HSE06 run on SbB5N6 (Amm2, no. 38) (remark: doubtful: the step to a band edge, which was taken from another method's bands, may not hold here) finished: computed band gap = 0.4 eV